First-principles data

Calculations on Hf in place of one Si atom in the top plane of the Si/Ti-terminated Ti5Si3(0001) surface with rev-vdW-DF2 yield a height of Hf above the clean surface's top atoms of 0.43 Å, a displacement of Hf from the lattice site of 0.46 Å, a distance from Hf to the nearest Ti of 2.72 Å, a distance from Hf to the nearest Si of 3.28 Å, a Bader charge of Hf of -0.38 e and a largest displacement of a host atom of 0.16 Å.